free-standing (111) slab of polar orthorhombic (Pca21) HfO2 with 10 cation layers, c as the polar axis, uptake of 4 H2O per surface plus transfer of 1 H⁺ from the positive to the negative surface, cell area 45 Å² by r2SCAN+rVV10 (remark: not checked against measurements) -> mean bond length ⟨d⟩ between OH and its 2 cation neighbours on the face with positive bound charge 2.17 Å, mean Bader charge of μ_2-OH on the face at the positive end of the polarization -0.69 e, average length of the bond from H2O to its 1 coordinating metal ion at the positive polar termination 2.28 Å, average Bader charge of H2O coordinated to 1 cation on the positively polarized surface -0.01 e
monoclinic zirconia in No. 14, palladium replacing zirconium, charge +1, spin 1/2, about C1 symmetry, nucleus: O with 1 Pd at 1.97 Å and 3 Zr at 2.18 to 2.32 Å, 3.97 Å from the atom with the most spin by DFT-HSE06 (remark: a lower, rearranged state exists) -> isotropic hyperfine interaction with the oxygen-17 nucleus 4.37 MHz, axial component of the ¹⁷O hyperfine tensor, (A∥ − A_iso)/2 2.92 MHz, eQV_zz/h at the ¹⁷O nucleus -7.28 MHz, EFG asymmetry (V_xx − V_yy)/V_zz 0.12, Voronoi spin population of the atom -0.010 electrons, l = 0 projected spin population in the atom's PAW sphere -0.001 electrons
amorphous InGaZnO_x (In/Ga/Zn molar ratio 2/3/1), O atom (bonded to 3 Ga; to 3 Ga and 1 Zn without the defect; 3.69 Å from the defect) at interstitial H (charge -1; as H on metal; nearest metals Ga at 1.9 Å, In at 1.9 Å, Ga at 3.0 Å, Ga at 3.2 Å and Ga at 3.3 Å) by DFT-r2SCAN (remark: such values missed their lab check; a learned potential made the glass; usually not the lowest form at this charge) -> ¹⁷O quadrupole coupling C_Q (eQV_zz/h) 4.51 MHz, electric-field-gradient (EFG) asymmetry η 0.49
a Si dangling bond (backed by two Ge and one Si) near the interface of HfO2/SiO2 on Si0.75Ge0.25(001) strained to Si, 0.6 Å into the Si0.75Ge0.25 from interface 4, the lower (001) face of Si0.75Ge0.25 against SiO2, total charge -1, reaction: Si-H → bare Si + H in a nearby bond by DFT-r2SCAN (remark: one path at one site in one model; the bonds that change differ from those named; the same calculation in HSE06 missed its lab check) -> energy of the transition state relative to the neutral passivated site alone and an electron at the conduction edge of Si0.75Ge0.25 2.61 eV, energy of the final state relative to the neutral passivated site alone and an electron at the conduction edge of Si0.75Ge0.25 2.16 eV
bixbyite indium oxide, cadmium replacing indium, indium site having 6 oxygen neighbours, mean distance 2.19 Å, excess of spin-up over spin-down worth 2 μB at charge +1 and 1 μB at charge 0 by DD-r2SCAN + one-dimensional multiphonon theory with HSE06 coupling (remark: the same atoms are lower as another defect; the carrier moves to other atoms on the way, and a lower barrier may exist; the host also self-traps holes; such values missed their lab check badly, and real capture can be far faster) -> hole capture cross-section σ_p at room temperature via direct multiphonon emission, defect charge q = 0 before capture 6e-16 cm²
Si0.5Ge0.5(100)-(2×1), with one Cl on each dimer atom, etch step (*Si)2SiCl2 → the surface without it + SiCl2(g) (SiCl2 leaving; once the site has reacted with 1 HCl), at the Si that starts bonded to Cl at 2.06, Cl at 2.07, Si at 2.36 and Si at 2.38 Å, whose 2.36 Å bond breaks, whose 2.38 Å bond breaks, 1.22 nm² cell by rev-vdW-DF2//r2SCAN+rVV10 (remark: not checked against measurements; includes the strain of a crowded layer; one random arrangement of the alloy; other bonds change too) -> reaction energy to the adsorbed final state, before desorption 1.69 eV
the reactant complex of the gas-phase ligand exchange HfH2I2 + BH3 → HfH3I + BH2I, singlet by ωB97X-D3(BJ) -> order of the additional hydrogen-boron bond between the two reacting species from Mayer analysis 0.64, Hirshfeld charge of the first reactant fragment 0.13 e
amorphous ternary oxide containing indium and gallium in a mole ratio of 1 to 2, In atom (bonded to 5 O and 1 H; to 6 O without the defect; 2.01 Å from the defect) at an O vacancy holding one H (charge +1; as H on metal; the missing O was bonded to 1 In and 2 Ga; nearest metals Ga at 1.9 Å, In at 2.3 Å, Ga at 2.5 Å, Ga at 2.8 Å and Ga at 3.5 Å) by HSE06 on r2SCAN geometries (remark: such values missed their lab check, which had only other elements; a learned potential made the glass) -> C_Q(¹¹⁵In) -190 MHz
Zn_Hf in free-standing monolayer 1T-HfS2 by DFT-HSE06 (remark: such sites, shapes and spins missed their lab check) -> spin magnetic moment per supercell, charge state -2 0.0 μ_B, d(Zn–S) to the nearest neighbour at q = -2 2.59 Å, Bader charge of the Zn atom in charge state -2 1.07 e
polar Pca2₁ phase of Hf0.5Zr0.5O2 with 3.12 cat.% Ge and 3.12 cat.% Ti, fully relaxed, single Hf15Zr15GeTiO64 SQS by r2SCAN+rVV10 -> mean polar shift of the anions from ideal fluorite positions 0.260 Å
Pt(111) with adsorbed CH3CH(CH3)OH by optB88-vdW//rev-vdW-DF2 (remark: the same calculation in rev-vdW-DF2 missed its lab check on binding energies) -> ΔG of adsorption at 200 °C and a pressure of 10 Pa, harmonic adsorbate model 0.41 eV, ΔG of adsorption at 300 °C and a pressure of 10 Pa, harmonic adsorbate model 0.65 eV, ΔG of adsorption at 400 °C and a pressure of 10 Pa, harmonic adsorbate model 0.90 eV
GeO2 on Ge(001), O atom (bonded to 2 Ge at 1.69 to 1.88 Å with an angle of 122°; 1.9 Å from the defect's centre; 5.3 Å into the amorphous GeO2 from the interface) at a Ge dangling bond (backed by three O) (charge -1; 3.4 Å into the amorphous GeO2 from the interface) in a stack by PBEsol ΔSCF on HSE06 geometries (remark: atoms' shifts narrowly missed their lab check; one small model of the interface) -> O 1s binding energy shift relative to the average inside the defect-free amorphous GeO2 -1.93 eV, initial-state part of ΔE_B(O 1s) w.r.t. the mean E_B of interior sites in amorphous GeO2 with the defect absent -1.60 eV, final-state relaxation component of the oxygen 1s photoemission shift from the average line inside the amorphous GeO2 before the defect is introduced -0.33 eV
F-43m AlP containing 3.8×10²⁰ cm⁻³ of Cd_Al defects (1.56% of Al sites), without spin-orbit coupling, periodic arrangement of neutral dopant atoms, undoped bulk r2SCAN cell dimensions by LAK on r2SCAN geometries (remark: not checked against measurements; its carriers are neither clearly free nor bound) -> M_tot per dopant 0.38 μ_B, site-projected magnetic moment of Cd 0.02 μ_B, spin moment on the atoms adjacent to Cd 0.11 μ_B
diniobium nitride in No. 162, fluorine hopping between interstitial positions, direction of maximum diffusivity, which lies in the (001) plane by PBEsol + harmonic transition-state theory on rescaled r2SCAN geometries and vibrations (remark: not checked against measurements; the barrier for three-dimensional diffusion is at rougher settings; one hop wasn't confirmed by a DFT saddle, so a barrier may be higher) -> log₁₀[D(100 °C)/(m² s⁻¹)] -14.5, log₁₀[D(400 °C)/(m² s⁻¹)] -11.0, log₁₀[D(800 °C)/(m² s⁻¹)] -9.5, diffusion E_a (local Arrhenius slope, 400 °C) 0.56 eV, base-10 logarithm of the Arrhenius prefactor for diffusion in m²/s at 400 °C -6.8
Rh(100) with adsorbed RhCl by optB88-vdW//rev-vdW-DF2 (remark: the same calculation in rev-vdW-DF2 missed its lab check) -> formation energy (reference species: Rh(s), HCl(g), H2(g)) -0.59 eV
In at the Cu(111)/Ti(0001) coincidence interface, areal solute density 1/0.66 nm⁻², commensurate 4:3 surface cells, θ = 30°, ε(Ti) = -0.6%, -0.6% by DFT-PBEsol (remark: the same calculation in r2SCAN missed its lab check; an idealized interface, with no sites tried inside the Ti; the conductor would break within itself first) -> Δ(2γ_int) per solute atom in the Rice-Wang model, solute on the Ti fracture surface (negative = embrittling) -0.82 eV
one adsorbed gold atom at a step with a triangular microfacet (B type) on the (111) surface of iridium by RPBE (remark: the same calculation in r2SCAN+rVV10 missed its lab check on metal adatoms) -> E_ad at the lower side of the step edge (isolated-atom reference, negative = stable) -2.843 eV
elementary step CH3CHCH* → CH2CHCH* + H* on the Al/Cu-terminated η2-CuAl(001) surface, with cell axes ordered b < c < a by rev-vdW-DF2 (remark: not checked against measurements) -> reaction energy with each species adsorbed separately -0.04 eV
InAlP2 (P-4m2) with Zn on 12.5% of the Al sites (1.4×10²¹ cm⁻³), ordered alloy, periodic array of neutral dopants, at the undoped r2SCAN lattice by DFT-r2SCAN (remark: the same calculation in HSE06 missed its lab check) -> SOC-induced change in optical effective mass (undoped host, rigid bands, same hole concentration) 4 %
yttrium–gadolinium co-doped tetragonal ZrO2 (P42/nmc), on 3.12% and 3.12% of cation sites respectively, with 1.56% of O sites vacant as compensation, fully relaxed, single Zr30YGdO63 SQS by DFT (LDA) (remark: not checked against measurements) -> average high-frequency dielectric constant ε_∞ 5.52
amorphous InGaZnO_x (In/Ga/Zn molar ratio 4/2/3), In atom (with a share of the trapped electrons; neighbours O at 2.09, 2.16 and 2.17 Å; nearest metal In at 2.82 Å; 1.73 Å from the defect) at an O vacancy holding one H (charge -1; as H on metal; the missing O was bonded to 2 In and 2 Zn; nearest metals In at 1.7 Å, In at 2.1 Å, Zn at 2.3 Å, Zn at 2.3 Å and In at 3.2 Å) by r2SCAN ΔSCF (remark: not checked against measurements; a learned potential made the glass; metals trap two of the electrons, and in HSE06 such forms are almost never as stable as charge +1; without the cell's charged background, about 0.2 eV higher per unit of positive charge) -> XPS chemical shift ΔE_b of the In 3d level relative to its mean in the defect-free film -0.26 eV
amorphous InGaZnO_x (In/Ga/Zn molar ratio 1/3/2), O atom (bonded to 1 In, 1 Ga and 1 Zn; 3.26 Å from the defect) at interstitial H (charge +1; as a hydroxyl; nearest metals Zn at 2.3 Å, In at 2.6 Å, Ga at 2.8 Å, Zn at 2.9 Å and Ga at 2.9 Å) by HSE06 on r2SCAN geometries (remark: such values missed their lab check; a learned potential made the glass; includes a lasting rearrangement of the glass) -> ¹⁷O quadrupole coupling C_Q (eQV_zz/h) 4.28 MHz
MeCp adsorbed on Hf/N-terminated HfN(100) by rev-vdW-DF2 (remark: this method missed its lab check) -> formation energy with CH4(g) and H2(g) as reference states 4.55 eV
arsenic triselenide in No. 12, scandium replacing arsenic, 4i site, CN = 6 (Se), mean d = 2.68 Å by r2SCAN+rVV10 -> Sc–Se nearest-neighbour bond length for charge 0 2.68 Å, displacement of Sc from the lattice site in charge state 0 0.13 Å